PBEsol gives a neutral Mg interstitial in Mg4CuGa in C2/c (24-atom cell) an average DOS within approximately ±0.4 eV of the Fermi level of 0.358 states/eV per atom.
r2SCAN gives Bi substituting for Ba (10-fold site) in BaIrO3 in C2/c (1 in 6) an average DOS within approximately ±0.4 eV of the Fermi level of 0.520 states/eV per atom.
r2SCAN+D3(BJ) predicts that SnAuZr6 in Pm-3, No. 200 has an average DOS within approximately ±0.4 eV of the Fermi level of 0.774 states/eV per atom.
PBEsol predicts that neutral antisite scandium on the magnesium sublattice in Al9Sc2Mg in P4/mmm, No. 123 (calculated in a cell of 48 atoms) has an average DOS within approximately ±0.4 eV of the Fermi level of 0.373 states/eV per atom.
r2SCAN predicts that CoMn2B2 in Cmmm, No. 65 has an average DOS within approximately ±0.4 eV of the Fermi level of 0.352 states/eV per atom, a near-EF spin polarization of 33.53 % and a maximum spin magnetic moment on a single atom of 2.806 Bohr magnetons.
GAM predicts that Au6Zn8Ga in R-3 has an average DOS within approximately ±0.4 eV of the Fermi level of 0.273 states/eV per atom.
PBEsol predicts that a neutral missing iron atom (next to 8 Fe) in Fe7Ti in Im-3m, No. 229 (calculated in a cell of 32 atoms) (remark: doubtful) has an average DOS within approximately ±0.4 eV of the Fermi level of 0.908 states/eV per atom, a near-EF spin polarization of 9.74 %, a total magnetization of the cell of 50.98 Bohr magnetons and a maximum spin magnetic moment on a single atom of 2.195 Bohr magnetons.
PBEsol gives neutral antisite gallium on the gold sublattice (5-fold site) in Ga4InAu3Ba2 in P-4m2, No. 115 (calculated in a cell of 30 atoms) an average DOS within approximately ±0.4 eV of the Fermi level of 0.475 states/eV per atom.
r2SCAN+D3(BJ)-ATM gives La6Rh10Pt2Ga3As9 in P2 (far pair) an average DOS within approximately ±0.4 eV of the Fermi level of 0.627 states/eV per atom.
PBEsol predicts that neutral antisite nickel on the aluminum sublattice in Al6Ni in R-3, No. 148 (calculated in a cell of 63 atoms) has an average DOS within approximately ±0.4 eV of the Fermi level of 0.383 states/eV per atom.
PBEsol+SOC predicts that La2CrAl3 in P63/mmc has an average DOS within approximately ±0.4 eV of the Fermi level of 0.751 states/eV per atom, a maximum spin magnetic moment on a single atom of 3.127 Bohr magnetons and a largest absolute orbital contribution to an atom's magnetic moment of 0.049 Bohr magnetons.
r2SCAN predicts that Ag substituting for Ni in BaNi2Ge in R-3m (1 in 16) has an average DOS within approximately ±0.4 eV of the Fermi level of 0.642 states/eV per atom.
PBEsol predicts that palladium replacing rhodium in RhIr5 in Amm2, No. 38 (1 out of 6) has an average DOS within approximately ±0.4 eV of the Fermi level of 1.243 states/eV per atom.
optB86b-vdW gives AlCo3Zr2 in P63/mmc, No. 194 (remark: doubtful: the average over energy may be far from the value at the Fermi level itself, and can even change the other way) an average DOS within approximately ±0.4 eV of the Fermi level of 0.966 states/eV per atom.
HSE06 predicts that nitrogen replacing oxygen (3-fold site) in Cu2SrO3 in Cmmm, No. 65 (1 out of 18) has an average DOS within approximately ±0.4 eV of the Fermi level of 0.224 states/eV per atom.
PBEsol gives AgSc6Te2 in P-62m, No. 189 an average DOS within approximately ±0.4 eV of the Fermi level of 1.092 states/eV per atom.
rVV10 gives bromine replacing sulfur (site 4 of 4) in VWTa2S8 in P-6m2, No. 187 (1 out of 24) an average DOS within approximately ±0.4 eV of the Fermi level of 0.526 states/eV per atom, a near-EF spin polarization of -9.64 % and a maximum spin magnetic moment on a single atom of 0.872 Bohr magnetons.
PBEsol gives a neutral missing iridium atom (site 2 of 3) in Sn3ZnIr4Sr2 in P-4m2, No. 115 (calculated in a cell of 30 atoms) an average DOS within approximately ±0.4 eV of the Fermi level of 0.482 states/eV per atom.
rev-vdW-DF2 predicts that NbTa2Si3C6 in P3m1, No. 156 has an average DOS within approximately ±0.4 eV of the Fermi level of 0.215 states/eV per atom.
r2SCAN predicts that palladium replacing tantalum in Heusler AlCo2Ta (1 out of 8) has an average DOS within approximately ±0.4 eV of the Fermi level of 0.291 states/eV per atom, a near-EF spin polarization of 50.05 %, a total magnetization of the cell of 17 Bohr magnetons and a maximum spin magnetic moment on a single atom of 1.256 Bohr magnetons.
r2SCAN+SOC gives a neutral Ti vacancy in Ti3AuC in Pm-3m (40-atom cell) an average DOS within approximately ±0.4 eV of the Fermi level of 0.619 states/eV per atom.
HSE06 predicts that Al4Ni2CoIr in I4mm, No. 107 has an average DOS within approximately ±0.4 eV of the Fermi level of 0.321 states/eV per atom.
LDA predicts that a neutral missing gold atom in Sn2AgAuCo in P3m1, No. 156 (calculated in a cell of 30 atoms) has an average DOS within approximately ±0.4 eV of the Fermi level of 0.520 states/eV per atom and a maximum spin magnetic moment on a single atom of 0.005 Bohr magnetons.
r2SCAN+SOC predicts that a neutral missing platinum atom (next to 3 S and 3 Se) in Pt2TaSSe5 in P3m1, No. 156 (calculated in a cell of 36 atoms) has an average DOS within approximately ±0.4 eV of the Fermi level of 0.441 states/eV per atom.